DFT results

Cu3OF5 (space group P21) by r²SCAN → N(E_F) 0.13 per eV per atom
Pd4Pt3Cu2 (space group #12) by r²SCAN → N(E_F) 1.31 per eV per atom
YRu2P2 (space group #139) by r²SCAN → N(E_F) 0.38 per eV per atom
CaBiRhO6 (space group P-31c) by r²SCAN → N(E_F) 0.23 per eV per atom
CaScSe2 (space group #129) by r²SCAN → N(E_F) 0.35 per eV per atom
Mg2Zr3PdPt2Al (space group #38) by r²SCAN → N(E_F) 0.55 per eV per atom
SrCaRhSi (space group #160) by r²SCAN+rVV10 → N(E_F) 0.83 per eV per atom
MnPt6Zn5 (space group Cmmm) by r²SCAN → N(E_F) 0.24 per eV per atom
Rh3Zn2Ga (space group #164) by r²SCAN → N(E_F) 0.33 per eV per atom
CaCuP2 (space group #63) by r²SCAN → N(E_F) 0.25 per eV per atom
Ag3Au7Al2 (space group #2) by r²SCAN → N(E_F) 0.28 per eV per atom
La3MgPt (space group #12) by r²SCAN → N(E_F) 0.90 per eV per atom
Ba7Au4O (space group #12) by r²SCAN → N(E_F) 0.73 per eV per atom
Ca2Cu2Ag (space group #127) by r²SCAN → N(E_F) 0.40 per eV per atom
Ba12IrAg6 (space group R-3) by r²SCAN → N(E_F) 0.66 per eV per atom
Zn2Ni9O13 (space group C2/m) by r²SCAN+U → N(E_F) 0.18 per eV per atom
V3Ir4Zn (space group #123) by r²SCAN → N(E_F) 0.62 per eV per atom
SrCuSn6 (space group #123) by r²SCAN → N(E_F) 0.45 per eV per atom
Co2Ni2Ga (space group #166) by r²SCAN → N(E_F) 0.55 per eV per atom
Sc6CoNi2 (space group #71) by r²SCAN → N(E_F) 0.77 per eV per atom
Ni2Rh3Pt (space group #12) by r²SCAN → N(E_F) 1.16 per eV per atom
BaSrAgAu (space group #216) by r²SCAN → N(E_F) 0.74 per eV per atom
Zr2Ni6Rh (space group #12) by r²SCAN → N(E_F) 0.91 per eV per atom
Ba8IrPt2In (space group #10) by r²SCAN → N(E_F) 0.58 per eV per atom